Calculated properties

* F-loss channel forming MoFCl$_3$⁻ in DEA to gaseous MoF$_2$Cl$_3$: r2SCAN-D4//ωB97X-D3(BJ) (remark: not checked against measurements) thermochemical threshold energy at 0 K 1.41 eV
* the gas-phase dissociative electron attachment e⁻ + ScH2(OH) → ScH(OH) + H⁻: B2GP-PLYP-D3(BJ)//ωB97X-D3(BJ) (remark: not checked against measurements) thermochemical threshold energy at 0 K 2.51 eV